crystal & symmetry & system & functional & remark & result \\
\hline
interface between a-Sr₀.₇Al₀.₃O₀.₉₉N₀.₁₁ and Ge & - & - & r²SCAN & a learned potential made the glass; this method failed its lab check & insulator mass density ρ 4.067 g/cm³; gate dielectric optical permittivity ε_opt 3.266 \\
V2CoPd & P4/mmm & - & r²SCAN & With all its spins parallel, the crystal lies 16 meV per spin above this order in r2SCAN, which is far less than in the model. So its spins don't follow the model, and none of these values can be relied on & Curie-Weiss temperature θCW -124 K \\
CsLaCdTe₃ (cesium lanthanum cadmium telluride) & #63 & - & r2SCAN+SOC & - & undoped a-axis Seebeck coefficient at 900 K -229 μV K⁻¹ \\
Au₃ZrTe₄ (gold zirconium telluride) & #215 & gold-197 Mössbauer spectra & r2SCAN+rVV10 & - & quadrupole splitting (QS) at the Au site -0.92 mm/s; zz component of the Au electric-field-gradient tensor in its principal axis system -8.67 ×10²¹ V/m²; η of the EFG at Au 0.00 \\
intermetallic Ti₂VAl₃ & #65 & - & r2SCAN+SOC & - & MCA constant 0.046 MJ/m³; magnetocrystalline anisotropy energy 0.027 meV per magnetic atom \\
Ca₄Pu₃ZrN₈ (calcium plutonium zirconium nitride) & #166 & - & r²SCAN & - & band center ε_6d − E_VBM of occupied Pu states -3.31 eV; band center ε_5f − E_VBM of occupied Pu states -1.48 eV; band center ε_4d − E_VBM of occupied Zr states -3.20 eV \\
La₂Fe₂Ge₂N & #12 & - & r²SCAN & - & AFM–PM transition temperature TN 203 K; mean-field transition temperature TMF 862 K; width of the magnon spectrum 268 meV; maximum magnon propagation speed 89 km/s \\
R-3m NaErS2(0001) on Fm-3m PbSe(111) & - & - & r2SCAN+rVV10 with HSE06 band edges & 4f levels left out; this method missed its lab check & conduction band lineup (NaErS₂ measured from PbSe) 1.74 eV \\
EuIrGe₃ (europium iridium germanide) & #107 & - & r²SCAN & - & zz component of the Ir electric-field-gradient tensor in its principal axis system -4.43 ×10²¹ V/m²; η of the EFG at Ir 0.03 \\
intermetallic Ca₅Al & #62 & - & r²SCAN & - & zz component of the Al electric-field-gradient tensor in its principal axis system 0.87 ×10²¹ V/m²; η of the EFG at Al 0.84; Al NQCC (absolute value) 3.09 MHz; frequency of the uppermost Al NQR line 0.839 MHz \\
Ag₄SiO₄ & #86 & arsenic atom occupying a silicon lattice site, atomic chemical potentials pinned by the products of host decomposition & r2SCAN with HSE06 band edges & - & E_f(q = +1, EF = E_VBM) -0.31 eV \\
BaGa2O4 & P6322 & holes & HSE06+SOC & The holes are so heavy that they may hop rather than move in bands, which the calculation assumes & Seebeck coefficient α for a doping density of 1e+18/cm³ at 300 K 818 μV K⁻¹; Seebeck coefficient α for a doping density of 1e+19/cm³ at 300 K 620 μV K⁻¹; Seebeck coefficient α for a doping density of 1e+20/cm³ at 300 K 424 μV K⁻¹; Seebeck coefficient α for a doping density of 1e+21/cm³ at 300 K 235 μV K⁻¹ \\
K₃LuIr₂O₉ (potassium lutetium iridium oxide) & #194 & iridium-193 Mössbauer spectra & r²SCAN & - & quadrupole splitting (QS) at the Ir site -0.67 mm/s; zz component of the Ir electric-field-gradient tensor in its principal axis system -4.37 ×10²¹ V/m²; η of the EFG at Ir 0.00 \\
Na5MoO4N & Cmcm & holes & HSE06+SOC & The holes are so heavy that they may hop rather than move in bands, which the calculation assumes & Seebeck coefficient α for a doping density of 1e+18/cm³ at 600 K 890 μV K⁻¹; Seebeck coefficient α for a doping density of 1e+19/cm³ at 600 K 692 μV K⁻¹; Seebeck coefficient α for a doping density of 1e+20/cm³ at 600 K 494 μV K⁻¹; Seebeck coefficient α for a doping density of 1e+21/cm³ at 600 K 298 μV K⁻¹ \\
Ca₂Ni₁₂P₇ (calcium nickel phosphide) & #174 & - & r²SCAN & - & lowest plasmon energy 19.10 eV; width of the energy range where the principal components of Re ε differ in sign 0.00 eV \\
intermetallic MnPdZn₂ & #139 & - & r2SCAN+SOC & - & orbital contribution to the Mn magnetic moment with spins oriented along the a axis 0.011 μB; μ_orb of Mn (spins ∥ c) 0.011 μB \\